{"compound": "orthorhombic Mn4 Ta1 Ti3", "space_group": "Fmmm, #69", "method": "DFT (r2SCAN)", "density of states within about 0.4 eV of the Fermi energy [states/eV per atom]": 1.044}